- PdSnTe2 (R-3m): HSE06 hybrid DFT (remark: without LO-TO splitting) highest-frequency Γ mode without LO–TO splitting 132 cm⁻¹
- Na2In2SeTe3 (C2): DFT (PBEsol) ΔHf -0.6 eV/atom
- Bi3AsSe6 (R3m): GFN1-xTB (tight binding) minimum optical phonon frequency ω_min at the Γ point (imaginary modes negative) -113.5 cm⁻¹
- ordered Ba0.8Sr0.2Te (I4/mmm): PET-OMat-S (machine-learned potential) (remark: without LO-TO splitting) highest-frequency Γ mode without LO–TO splitting 126 cm⁻¹
- Tl2FBr (R-3m): DFT-LDA (remark: doubtful: it includes the strain energy of another functional's geometry) ΔHf -1.3 eV/atom
- InGa3AlAs2Sb3 (Cm), under 3 GPa: HSE06 hybrid DFT volume 26 Å³ per atom
- HfTiN2S (I4mm), -1% (001) biaxial strain: r2SCAN meta-GGA minimum optical phonon frequency ω_min at the Γ point (imaginary modes negative) 55.06 cm⁻¹
- Be2Zn2TeSe3 (C2): PBEsol+D3 (remark: doubtful: it includes the strain energy of another functional's geometry) mixing energy relative to BeZnTe2 and BeZnSe2 in the I-42d structure 17.24 meV/atom
- Sr2BiSb2 (Immm), same cell size and shape as Ba2BiSb2: r2SCAN meta-GGA minimum optical phonon frequency ω_min at the Γ point (imaginary modes negative) 50.23 cm⁻¹
- Ti4Co2AlGa5 (I4mm): DFT (PBEsol) net spin moment 0.1 Bohr magnetons per atom
- AgSn4 (Ccce): r2SCAN meta-GGA ρ 7.516 g/cm^3, mean nearest-neighbor separation 2.909 angstrom, unit-cell parameter a 6.467 angstrom, cell length b 12.28 angstrom, c-axis lattice parameter 6.484 angstrom, Ag-site bond length averaged over the 8 nearest neighbours 2.910 angstrom
- CsSrI3 (Cmcm): LAK calculated minimum direct band gap 4.293 eV
- Ti2NbCN2 (Imm2): PET-OMAD-S (machine-learned potential) ΔHf -1.5 eV/atom
- MgVO3 (Cmcm): r2SCAN+D3(BJ)-ATM ΔHf -2.8 eV/atom
- MgPt4PdSb (P4/mmm): DFT-LDA volume 16 Å³ per atom
- GeInF5 (C2/c): DFT (PBEsol) (remark: doubtful: it relaxed to a cell whose proportions differ from the given one's by over 8%) average electron effective mass 0.67 m0